Calculated properties

When wurtzite-structure GaN with 16.7% of its cation sites occupied by Gd ((0001)-oriented film at +1% biaxial strain, single Ga40Gd8N48 special quasirandom structure, monodomain) is calculated with r2SCAN+rVV10 (remark: not checked against measurements), the stress-form piezoelectric constant (e33) is 1.40 C/m2, the stress-form piezoelectric constant (e31) is -0.50 C/m2, the stress-form piezoelectric constant (e15) is -0.29 C/m2 and the piezoelectric modulus e31,f of a laterally clamped film is -1.05 C/m2.
We ran HSE06 hybrid DFT on interstitial He in 3C-SiC (space group F-43m) (in the lowest form on its migration path) (remark: not checked against measurements) and found that its diagonal component of the isotropic elastic dipole tensor, P11 = P22 = P33 (charge state 0, positive for lattice expansion) is 5.4 eV.
We ran RPBE on a Ru monomer on Ti(0001) (remark: the same calculation in r2SCAN+rVV10 missed its lab check on metal adatoms) and found that its adsorption energy referenced to the isolated gas-phase atom (negative if bound) is -6.370 eV.
When the first transition state in the aqueous cleavage of the Hf-O bond of Hf(OH)3-OY(OH)2(H2O) (a cluster model of doped or mixed HfO2) by HF with H3O⁺ (3 further explicit waters, etchant at 1 mol/L, its parts already together, a path on which the metal first binds the new group; at this point: Hf-F forms) is calculated with B3LYP-D4/C-PCM, the hafnium–oxygen separation along the bond to the leaving group is 2.098 Å, the magnitude of the unstable-mode frequency is 111 1/cm, the interatomic distance r(Hf-F) for the developing bond is 3.084 Å and the angle between the forming bond and the leaving-group bond is 78 °.
We ran PBE0-D3(BJ) on the gas-phase reaction RhCl(PF3)2 + NH3 → Rh(NH2)(PF3)2 + HCl (remark: not checked against measurements) and found that its reaction enthalpy ΔHr at T = 298 K is 85.6 kJ/mol and its reaction entropy at 298 K and 1 bar is -14 J/(mol K).
We ran RPBE//rev-vdW-DF2 on the (310) surface of CuAl (space group C2/m) (outer planes as cut: Cu/Al/Cu/Al at depths of 0.0/0.2/0.6/0.9 Å, axes: 12.1 × 4.1 × 6.9 Å) (remark: not checked against measurements) and found that its specific surface energy (at mid-range chemical potentials) is 1.39 J/m^2.
We ran rev-vdW-DF2 on HCHO adsorbed on Si-terminated tetragonal WSi2(112) and found that its d(C_ads–Si_surf), shortest is 1.94 Å, its d(O_ads–Si_surf), shortest is 1.70 Å, its C-H bond length of the adsorbed species is 1.10 Å and its C-O bond length of the adsorbed species is 1.45 Å.
When Mg at the Ni position (Mg_Ni) in nickel monoaluminide (space group Pm-3m) is calculated with RPBE on r2SCAN geometries (remark: not checked against measurements), the heat of solution of magnesium (references: bulk Mg and bulk Ni) is 2.00 eV.
We ran r2SCAN meta-GGA on substitutional rhodium on an copper site in a-Cu50Zr50 (averaged over sites) (remark: not checked against measurements; a learned potential made the glass) and found that its substitution energy with bulk Rh and bulk Cu as reference states is -1.27 eV.
We ran ωB97M-V/SMD//B3LYP-D4 on intermediate 1 in the scission of the Ga-As bond of GaAs (cluster model Ga(OH)2(H2O)-AsH2) by H3PO4 in an aqueous medium (no further explicit waters, etchant at 1 mol/L, a path on which the metal first binds the new group; at this point: with the bond whole and a new group other than water on the metal) and found that its Ga-As WBO (bond to leaving group) is 1.02, its intrinsic atomic orbital partial charge on the central gallium atom is 1.07 e and its intrinsic atomic orbital (IAO) charge of the departing arsenic is -0.07 e.
We ran HSE06 + one-dimensional multiphonon theory on Se at the O position (Se_O) in IGZO (space group P2/m) (cation-ordered cell, O site with 1 Ga + 3 In neighbours and average bond length 2.15 Å, M = 0 μB at charge +4, M = 1 μB at charge +3) (remark: it has rearranged away from the named sites; one charge is never the lowest (negative U); an unsure charge correction; from an extrapolated curve; other routes probably dominate; such values missed their lab check badly, and real capture can be far faster) and found that its direct MPE electron capture cross section at 300 K (initial charge +4) is 1.4e-15 cm², its direct MPE electron capture cross section at 150 K (initial charge +4) is 3e-15 cm², its direct MPE electron capture cross section at 450 K (initial charge +4) is 8.3e-16 cm², its nonradiative electron capture coefficient at 300 K, direct multiphonon emission, for a center initially in charge state +4 is 3.2e-08 cm³/s and its activation energy of the electron capture cross-section near 300 K, charge state +4 is -0.03 eV.
We ran optB88-vdW//rev-vdW-DF2 on CH3CHCH3/C49-TiSi2(021) (Si-terminated, a < c < b) (remark: the same calculation in rev-vdW-DF2 missed its lab check) and found that its ΔE_form (ref. CH4(g) and H2(g)) is 1.08 eV.
We ran HSE06 + Boltzmann transport with a constant relaxation time on CaHgSn (space group P63mc) (r2SCAN-optimized geometry) (remark: the same calculation in r2SCAN missed its lab check on Hall coefficients for a constant mean free path; a component's sign depends on the scattering that is assumed; so anisotropic that a polycrystal's value can lie far from the mean) and found that its low-field ordinary Hall constant at 295 K for a field applied along the a direction (positive if hole-like) is 35.1 ×10⁻¹⁰ m³/C, its low-field ordinary RH (295 K, H ∥ c) is -27.2 ×10⁻¹⁰ m³/C and its direction-averaged ordinary low-field Hall coefficient RH at 295 K (negative for electrons) is 14.3 ×10⁻¹⁰ m³/C.
When SiCl3OC(CH3)(CHC(CH3)(O))_ad → acac_ad + SiCl3_ad on RhSi(011) (MnP prototype, Si termination, b < a < c) (acac: acetylacetonate) is calculated with r2SCAN+rVV10//rev-vdW-DF2 (remark: not checked against measurements; a lower, chelated state may have been missed), the energy change of the surface reaction, each species adsorbed on its own is -0.30 eV.
When the surface reaction CH2CC_ads → CHCC_ads + H_ads on single-crystal Ru(0001) is calculated with harmonic transition-state theory on optB88-vdW//rev-vdW-DF2 (remark: the same calculation in rev-vdW-DF2 missed its lab check on barriers), the log10(kf/s⁻¹) at 200 °C is 5.9, the log10(kf/s⁻¹) at 300 °C is 7.1, the log10(kf/s⁻¹) at 400 °C is 8.0 and the log10(k_rev/s⁻¹) at 300 °C, per site at unit coverages is 6.8.
When polar orthorhombic (Pca21) HfO2 with Ce on 12.5% of the cation sites (stress-free, one quasi-random Hf28Ce4O64 cell, single domain, axis 1 the long one and 3 along the polarization as counted from fluorite) is calculated with DFT-LDA (remark: not checked against measurements), the elastic modulus C44 is 89 GPa, the elastic modulus C55 is 89 GPa and the elastic modulus C66 is 126 GPa.
We ran r2SCAN meta-GGA on an O vacancy (charge +1; the missing O was bonded to 1 In, 1 Ga and 1 Zn; nearest metals In at 1.9 Å, Zn at 2.0 Å, Ga at 2.7 Å, Zn at 3.4 Å and Ga at 3.5 Å) in a-In–Ga–Zn–O with cation ratio In:Ga:Zn = 1:2:1 (remark: not checked against measurements; a learned potential made the glass; it may ionize in a larger cell; this form is never the stable one in HSE06) and found that its rms width of the whole ESR spectrum from In, Ga and H hyperfine coupling is 382.4 mT, its standard deviation σ of the entire In, Ga and H hyperfine pattern in ESR after removing the nucleus with the largest contribution is 17.3 mT and its normalized participation ratio of the spin density (~170-atom cell) is 0.048.
We ran r2SCAN with semicore states on a Ga atom (bonded to 5 O at 1.88 to 2.09 Å) in amorphous Ga2O3 (defect-free, quenched sample 3) (remark: such values missed their lab check; a learned potential made the glass; the sign means little, as η is near 1) and found that its quadrupole interaction constant C_Q of the ⁷¹Ga nucleus is -17.9 MHz.
We ran optB88-vdW//rev-vdW-DF2 on the elementary step RhF5* → RhF4* + F* at the Al/Rh-terminated (110) surface of RhAl (remark: the same calculation in rev-vdW-DF2 missed its lab check) and found that its activation barrier relative to the adsorbed reactant is 0.02 eV.
We ran r2SCAN+rVV10 on HfO2:(Sc,W) in the polar Pca2₁ phase, on 6.25% and 3.12% of cation sites respectively (zero pressure, one Hf29Sc2WO64 SQS) and found that its one third of the trace of the static dielectric tensor at fixed strain is 21.7, its static k value along the long a-axis at fixed strain is 19.2, its clamped static relative permittivity along b is 23.6 and its polar-axis (c) static dielectric constant, strain-clamped is 22.3.
When an O atom (bonded to 3 In at 2.05 to 2.16 Å) in a-In–Ga–Zn–O with cation ratio In:Ga:Zn = 2:3:1 (defect-free quenched configuration #2) is calculated with LAK on r2SCAN geometries (remark: such values missed their lab check; a learned potential made the glass), the ¹⁷O quadrupolar coupling constant C_Q is 5.44 MHz.
We ran PBE0-D3(BJ)//ωB97X-D3(BJ) on the gas-phase dissociation C2F3 → CF2C + F (parent molecule: trifluorovinyl radical) (remark: not checked against measurements) and found that its bond dissociation energy at 0 K is 4.78 eV.
We ran detailed balance with unit sticking on optB88-vdW//rev-vdW-DF2 on AlCl on Al-terminated Al3Ti(110) (remark: the same calculation in rev-vdW-DF2 missed its lab check on binding energies) and found that its desorption rate constant at 200 °C, log10(k/s⁻¹) is -4.7, its desorption rate constant at 300 °C, log10(k/s⁻¹) is -1.2 and its desorption rate constant at 400 °C, log10(k/s⁻¹) is 1.2.
We ran CCSD(T)//ωB97X-D3(BJ) on the process CdF(g) + e⁻ → Cd(g) + F⁺(g) + 2e⁻ (remark: not checked against measurements) and found that its thermochemical onset at 0 K is 19.77 eV.